DFT results

| crystal | space group | system | functional | electron affinity [eV] |
|---|---|---|---|---|
| monoclinic KSbO2 (001) surface | #15 | 6.9 Å slab | DFT (PBEsol) | 2.60 |